Sc5CoBi2 (space group Pbam) by DFT (r2SCAN) => number of 6p electrons per bismuth atom in filled states 4.0, occupied Bi 6p band centre relative to E$_F$ -3.27 eV
C$_{38}$H$_{32}$As$_2$ (space group C2, monoclinic) by r2SCAN+rVV10 => number of 4p electrons per arsenic atom in filled states 2.9, centre of gravity of the occupied As 4p states with respect to the top of the valence band -2.46 eV
Cu$_4$Ni$_3$Ge$_2$ (space group P$\bar{6}$2m, hexagonal) by DFT (r2SCAN) => number of 4p electrons per germanium atom in filled states 3.2, occupied Ge 4p band centre relative to E$_F$ -4.96 eV
quadruple perovskite Mn$_7$BiO$_{12}$ (space group C2/m, monoclinic) by r2SCAN+U => number of 6s electrons per bismuth atom in filled states 1.9, occupied Bi 6s band centre relative to E$_F$ -10.44 eV, number of 6p electrons per bismuth atom in filled states 1.3, occupied Bi 6p band centre relative to E$_F$ -5.36 eV, number of 3d electrons per manganese atom in filled states 4.9, occupied Mn 3d band centre relative to E$_F$ -4.70 eV
AuBiBr$_6$ (space group P$\bar{1}$, triclinic) by r2SCAN+rVV10 => number of 6s electrons per bismuth atom in filled states 2.0, centre of gravity of the occupied Bi 6s states with respect to the top of the valence band -9.54 eV, number of 6p electrons per bismuth atom in filled states 2.0, number of 5d electrons per gold atom in filled states 9.2, centre of gravity of the occupied Au 5d states with respect to the top of the valence band -3.86 eV, number of 4p electrons per bromine atom in filled states 5.3
SnPbTe$_2$ (space group R$\bar{3}$m, rhombohedral) by r2SCAN+rVV10 => number of 6s electrons per lead atom in filled states 1.9, centre of gravity of the occupied Pb 6s states with respect to the top of the valence band -8.09 eV, number of 6p electrons per lead atom in filled states 1.8, number of 5s electrons per tin atom in filled states 1.9, centre of gravity of the occupied Sn 5s states with respect to the top of the valence band -6.23 eV, number of 5p electrons per tin atom in filled states 1.9
iron germanide (space group Pnma, orthorhombic) by DFT (r2SCAN) => number of 3d electrons per iron atom in filled states 6.8, occupied Fe 3d band centre relative to E$_F$ -2.65 eV, number of 4s electrons per germanium atom in filled states 1.5, occupied Ge 4s band centre relative to E$_F$ -9.00 eV, number of 4p electrons per germanium atom in filled states 2.9, occupied Ge 4p band centre relative to E$_F$ -3.85 eV
C$_{32}$H$_{16}$Cl$_2$N$_8$Sn (space group P$\bar{1}$, triclinic) by r2SCAN+rVV10 => number of 5s electrons per tin atom in filled states 0.8, centre of gravity of the occupied Sn 5s states with respect to the top of the valence band -9.63 eV, number of 5p electrons per tin atom in filled states 1.2, centre of gravity of the occupied Sn 5p states with respect to the top of the valence band -5.54 eV, number of 2p electrons per carbon atom in filled states 2.7, centre of gravity of the occupied C 2p states with respect to the top of the valence band -5.58 eV